Computed values

With GGA-PBE, we obtain for quartz (SiO2) (P3221, No. 154) (remark: doubtful: it includes the strain energy of another functional's geometry) a total energy with respect to the Pccn structure of -7.29 meV per atom.